Simulation summary

Crystal  Symmetry  Case  observed  Method  Remark  Result
Sn2S3Te  Imm2  -  -  PET-MAD-S 1.6 (machine-learned potential)  -  volume 26 Å³/atom
Pt2Si  I4/mmm  As substituting for Si, 1 in 8  -  PBEsol  -  density of states within about 0.4 eV of the Fermi level 0.267 states/eV per atom
monoclinic Zn2Mg2STe3(010) slab  Cm, monoclinic  4.3 Å thick film  -  PBEsol  -  surface energy 0.3 J/m2
wurtzite indium arsenide(10-10) slab  -  11.3 Å thick film  InAs (F-43m): surface energy = 0.43 J/m² (single crystal, (110) face, indentation)  RPBE  doubtful: it includes the strain energy of another functional's geometry  surface energy 0.3 J/m2
rhombohedral SnZnAsSb(11-20) slab  R3m, rhombohedral  10.6 Å thick film  -  rev-vdW-DF2  -  electron affinity 4.5 eV
orthorhombic VTa  Cmmm, orthorhombic  -  -  PBE  -  formation energy 0.1 eV/atom
cubic InBTeF4  F-43m, cubic  Sb_Te, on 1 of 4 sublattice sites  -  PBE  doubtful: the average over energy may be far from the value at the Fermi level itself, and can even change the other way  density of states within about 0.4 eV of the Fermi level 0.269 states/eV per atom
HfZrO4  Cmmm  (010) surface, 10.4 Å film  -  PET-OMat-S (machine-learned potential)  -  surface energy 1.1 J/m2
CdHg2ZnS4  Cm  -  -  MACE-MPA-0 (machine-learned potential)  -  bulk modulus 52 GPa
calcium carbide-II(010) slab  C2/c, monoclinic  8.2 Å thick film  -  PBEsol  -  surface energy 0.9 J/m2
CuPt-ordered Ga2PAs  R3m  neutral As-on-P antisite, 28-atom cell  -  PBE  -  mean outward shift of the defect site's first shell of neighbours 0.068 Å; largest shift of a host atom 0.069 Å
zinc-blende CdSe  F-43m  neutral Cd vacancy, 32-atom cell, Se-rich  -  PBE  doubtful  formation energy 2.0 eV
monoclinic Sn2Pb2Pd  P2/c, monoclinic  -  -  PET-MAD-S 1.6 (machine-learned potential)  -  lowest optical phonon at the zone centre (negative if imaginary) 28.76 cm⁻¹
3C-silver(001) slab  -  6.1 Å thick film  work function = 4.64 eV (fcc, single crystal, (001) face)  PBEsol  -  work function 4.5 eV
tetragonal InAu3(100) slab  I4/mmm, tetragonal  8.3 Å thick film  -  PBE+D3(BJ)  -  work function 4.5 eV
tetragonal Al5P3As2  I-4m2, tetragonal  Zn_Al (next to 4 As), on 1 of 25 sublattice sites  -  BLYP+D3  -  theoretical widest gap near the Fermi level 1.585 eV; theoretical gap between filled and empty levels 0.000 eV
trigonal germanium diselenide (GeSe2)  P-3m1, trigonal  Cr_Ge, on 1 of 9 sublattice sites  -  r²SCAN+rVV10  -  net spin moment of the cell 2.796 μB; largest spin moment on one atom 2.866 μB
AuAgTe4  P2/c  -  -  LDA  -  theoretical gap between filled and empty levels 0.000 eV
monoclinic Ni3Te4  C2/m, monoclinic  -  -  PBEsol  doubtful  formation energy -0.3 eV/atom
A15 trichromium silicide  -  Zn_Si, Zn doping level: 12.5%  -  r²SCAN  -  density of states within about 0.4 eV of the Fermi level 0.640 states/eV per atom
CaGe  -  film with its surfaces parallel to the (001) planes, ca. 8 Å thick  -  LDA  -  density of states within about 0.2 eV of the Fermi level 0.491 states/eV per atom
CaF2-type nickel disilicide  -  Sn_Si, on 1 of 16 sublattice sites  -  PBE  -  density of states within about 0.4 eV of the Fermi level 0.305 states/eV per atom
InCo  Pm-3m  (110) surface, 8.7 Å film  -  PBEsol  -  work function 4.6 eV
MgZnO2  P3m1  neutral Zn-on-Mg antisite, under -1.5% of biaxial strain in the (0001) plane, 36-atom cell, from the pure elements  -  PBE+D3(BJ)  doubtful: it includes the strain energy of another functional's geometry  formation energy 2.5 eV
In5Ga2N7  R3m  -  -  GFN1-xTB (tight binding)  -  shear modulus (Hill average) 34.32 GPa; Young's modulus (Hill average) 90.31 GPa; elastic constant C11 128.0 GPa; elastic constant C12 57.52 GPa; elastic constant C13 55.46 GPa; elastic constant C33 143.2 GPa
orthorhombic TiZrHfN3  Imm2, orthorhombic  -  -  PBEsol  -  lattice constant a 3.135 Å; lattice constant b 4.442 Å; lattice constant c 9.396 Å; density 9.126 g/cm³; mean distance to the nearest neighbour 2.188 Å; shortest distance between two atoms 2.177 Å
β-cesium chloride(110) slab  -  7.3 Å thick film  -  HSE06  -  electron affinity 1.2 eV
tetragonal GaNiRuTi(110) slab  P4mm, tetragonal  8.7 Å thick film  -  PET-MAD-S 1.6 (machine-learned potential)  -  surface energy 1.8 J/m2
SrLaCuO4  I4mm  (100) surface, 7.6 Å film  -  LDA  -  work function 4.1 eV
trigonal Al2InAs3(11-20) slab  P3m1, trigonal  6.2 Å thick film  -  HSE06@PBE  -  theoretical band gap 1.0 eV
L10 NiPd  P4/mmm  -  -  PBEsol  -  volume 13 Å³/atom
WSSe  -  N_S in a sheet, on 1 of 12 sublattice sites  -  PET-OMat-S (machine-learned potential)  -  substitution energy 1.6 eV